Simulation summary

Calculations on a defect pair of C at an interstitial site and substitutional Ga in Si (charge -1, Cs symmetry, local vibrational mode: the highest of 3) with r²SCAN yield a harmonic frequency of 1074 cm⁻¹, a harmonic vibrational frequency (64-site supercell, single k-point) of 1084 cm⁻¹ and a harmonic LVM frequency (defect carbon as ¹³C instead of ¹²C) of 1039 cm⁻¹.

With rev-vdW-DF2, we obtain for the band of the O-H stretch of weakly hydrogen-bonded OH bonded to Ga and Si (one mode per cell) at the reacting site after the step O-H* + GaMe3 → O-GaMe2* + CH4 on (101) surface of α-cristobalite SiO2 with 4.9 Q³ silanols/nm² (cell covering 1.6 square nanometres) (remark: such values missed their lab check in r2SCAN+rVV10; the product may have lower forms) a harmonic vibrational frequency of 3433 cm⁻¹.